Simulation summary

At the revTPSS level, Ge2As2S5 (#164) shows a conduction-band effective mass of 0.27 m0.

According to optPBE-vdW, Al5P2AsBi2 (#5) has a conduction-band effective mass of 0.08 m0.